Computed values

* KNiPO4·H2O in Pmn2_1, orthorhombic: r2SCAN+U shifted to the HSE06 gap index of refraction along a at a wavelength of 589 nm 1.64, index of refraction for b-polarized light (589 nm) 1.64, refractive index nc at 589 nm 1.66
* Li2Ba3Cd2As4 in P-3m1, trigonal: r2SCAN+rVV10 shifted to the HSE06 gap ordinary refractive index at 589 nm 3.79, refractive index nc at 589 nm 3.70
* C5H5ClN2 in P21/c: r2SCAN+rVV10 shifted to the HSE06 gap RI at 589 nm (17° from the c axis) 1.79, index of refraction for b-polarized light (589 nm) 1.86, index of refraction at 17° to the a-axis for a wavelength of 589 nm 1.93
* La2Bi7O14 in P1, triclinic: r2SCAN shifted to the HSE06 gap n (λ = 589 nm, E nearly ⊥ bc) 1.96, RI at 589 nm (50° from the c axis) 2.21, principal refractive index at 589 nm (33° from b) 2.34
* RbLiCaBr4 in P21/m: r2SCAN+rVV10 shifted to the HSE06 gap index of refraction for b-polarized light (589 nm) 1.76, index of refraction at 30° to the a-axis for a wavelength of 589 nm 1.77, RI at 589 nm (10° from the c axis) 1.78
* TlHgF6 in P-1, triclinic: r2SCAN+rVV10 shifted to the HSE06 gap refractive index at 589 nm nearly normal to the ac plane 1.85, index of refraction at 25° to the a-axis for a wavelength of 589 nm 2.07, RI at 589 nm (48° from the c axis) 3.14
* manganese metagermanate ilmenite: r2SCAN+U shifted to the HSE06 gap ordinary refractive index at 589 nm 1.97, refractive index nc at 589 nm 1.95 [experimental value: MnGeO3 (orthopyroxene (enstatite type), Pbca): refractive index 1.834 (single crystal, at 589 nm, greatest principal value), refractive index 1.833 (single crystal, at 589 nm, middle principal value)]
* CeGa3(BO3)4 in R32, rhombohedral: r2SCAN+U shifted to the HSE06 gap ordinary refractive index at 589 nm 1.77, refractive index nc at 589 nm 1.71
* trirutile LiFe2F6 in P4_2/mnm, tetragonal: r2SCAN+U shifted to the HSE06 gap ordinary refractive index at 589 nm 1.57, refractive index nc at 589 nm 0.62
* ordered MnTe0.75Se0.25 in P-6m2, hexagonal: r2SCAN shifted to the HSE06 gap ordinary refractive index at 589 nm 4.22, refractive index nc at 589 nm 4.05
* Cd3SnS2F6 in C2/m, monoclinic: r2SCAN shifted to the HSE06 gap RI at 589 nm (41° from the c axis) 1.87, index of refraction for b-polarized light (589 nm) 1.96, index of refraction at 45° to the a-axis for a wavelength of 589 nm 2.03
* Pr6N3S4Cl in Pnma, orthorhombic: r2SCAN shifted to the HSE06 gap index of refraction along a at a wavelength of 589 nm 2.71, index of refraction for b-polarized light (589 nm) 2.77, refractive index nc at 589 nm 2.74
* rhodium tetrafluoride (RhF4) in Fdd2, orthorhombic: r2SCAN shifted to the HSE06 gap index of refraction along a at a wavelength of 589 nm 3.27, index of refraction for b-polarized light (589 nm) 4.16, refractive index nc at 589 nm 2.47
* La2CdGeO6 in R-3, rhombohedral: r2SCAN shifted to the HSE06 gap ordinary refractive index at 589 nm 2.13, refractive index nc at 589 nm 2.06
* LiCuRuF6 in Pc, monoclinic: r2SCAN shifted to the HSE06 gap index of refraction at 51° to the a-axis for a wavelength of 589 nm 2.31, index of refraction for b-polarized light (589 nm) 3.16, RI at 589 nm (27° from the c axis) 3.24
* Cs3K2AgSb2 in R-3m, rhombohedral: r2SCAN+rVV10 shifted to the HSE06 gap ordinary refractive index at 589 nm 3.04, refractive index nc at 589 nm 3.80
* Li3AgPu2S6 in C2/m, monoclinic: r2SCAN shifted to the HSE06 gap index of refraction for b-polarized light (589 nm) 2.34, index of refraction at 3° to the a-axis for a wavelength of 589 nm 2.70, refractive index (589 nm, nearly ⊥ ab plane) 2.58
* potassium hexaiodoplatinate(IV) (K2PtI6) in P4/mnc, tetragonal: r2SCAN shifted to the HSE06 gap+SOC ordinary refractive index at 589 nm 3.58, refractive index nc at 589 nm 2.99
* K2Ni(CO3)2 in R-3m, rhombohedral: r2SCAN+U shifted to the HSE06 gap ordinary refractive index at 589 nm 1.73, refractive index nc at 589 nm 1.54
* BiGaIr2S6 in P2_1/m, monoclinic: r2SCAN shifted to the HSE06 gap+SOC RI at 589 nm (21° from the c axis) 3.68, index of refraction at 47° to the a-axis for a wavelength of 589 nm 3.85, index of refraction for b-polarized light (589 nm) 4.04
* C9H6Br3N in P-1, triclinic: r2SCAN+rVV10 shifted to the HSE06 gap index of refraction at 25° to the a-axis for a wavelength of 589 nm 1.61, principal refractive index at 589 nm (33° from b) 2.03, RI at 589 nm (3° from the c axis) 2.19
* Rb2CuAuBr6 in I4/mmm, tetragonal: r2SCAN+rVV10 shifted to the HSE06 gap ordinary refractive index at 589 nm 0.95, refractive index nc at 589 nm 2.52
* GdBiO2I2 in P4mm: r2SCAN+rVV10 shifted to the HSE06 gap ordinary refractive index at 589 nm 2.62, refractive index nc at 589 nm 2.42
* C26H26N2O3S in P1: r2SCAN+rVV10 shifted to the HSE06 gap principal refractive index at 589 nm (52° from b) 1.71, RI at 589 nm (21° from the c axis) 1.77, index of refraction at 30° to the a-axis for a wavelength of 589 nm 4.47
* C7H7BF3KO in Pca21: r2SCAN+rVV10 shifted to the HSE06 gap index of refraction along a at a wavelength of 589 nm 1.60, index of refraction for b-polarized light (589 nm) 1.71, refractive index nc at 589 nm 1.59
* SrSnO2 in Pmmn, orthorhombic: r2SCAN+rVV10 shifted to the HSE06 gap index of refraction along a at a wavelength of 589 nm 2.16, index of refraction for b-polarized light (589 nm) 1.99, refractive index nc at 589 nm 2.11
* CsCo(SO4)2 in P-1, triclinic: r2SCAN+U shifted to the HSE06 gap index of refraction at 53° to the a-axis for a wavelength of 589 nm 1.76, principal refractive index at 589 nm (45° from b) 1.82, index of refraction at 37° to the a-axis for a wavelength of 589 nm 2.07
* orthorhombic cesium lead bromide: r2SCAN shifted to the HSE06 gap+SOC index of refraction along a at a wavelength of 589 nm 2.09, index of refraction for b-polarized light (589 nm) 2.17, refractive index nc at 589 nm 2.13
* LiAgSc2Se4 in P2/m, monoclinic: r2SCAN shifted to the HSE06 gap n(589 nm, E ⊥ ab) 2.88, index of refraction for b-polarized light (589 nm) 3.15, index of refraction along a at a wavelength of 589 nm 3.16
* Eu3V2O8 in C2: r2SCAN shifted to the HSE06 gap n(589 nm, E ⊥ ab) 1.09, index of refraction along a at a wavelength of 589 nm 1.11, index of refraction for b-polarized light (589 nm) 1.25
* C28H28N2O8 in P-1, triclinic: r2SCAN+rVV10 shifted to the HSE06 gap index of refraction at 28° to the a-axis for a wavelength of 589 nm 1.54, RI at 589 nm (38° from the c axis) 1.84, principal refractive index at 589 nm (17° from b) 1.96
* KAg3O2 in Ibam, orthorhombic: r2SCAN shifted to the HSE06 gap index of refraction along a at a wavelength of 589 nm 2.36, index of refraction for b-polarized light (589 nm) 2.41, refractive index nc at 589 nm 2.49